First-principles data

r²SCAN gives Zr2TiN (P63/mmc) a formation energy of -0.92 eV per atom.